## GaAgHf<sub>2</sub> (No. 225)
r2SCAN results
computed band gap E<sub>g</sub>: 0.00 eV

## In<sub>2</sub>V<sub>3</sub>TiHf<sub>2</sub>C<sub>2</sub> (No. 69)
r2SCAN+SOC results
computed band gap E<sub>g</sub>: 0.00 eV

## KNa2ZnH5 (Immm)
PBEsol+D3 results
computed band gap E<sub>g</sub>: 0.69 eV

## 2H-WSe<sub>2</sub> (No. 194)
DD-r2SCANH results
computed band gap E<sub>g</sub>: 1.52 eV
observed: band gap 1.2 eV (n-type)